Computed values

crystal, space group, theory, result
Ru2Ag3As5, "I4/mmm, tetragonal", r2SCAN+rVV10, cell volume per atom 17.4 A^3/atom
Ni2Au, P-3, r2SCAN, E_form 0.03 eV atom⁻¹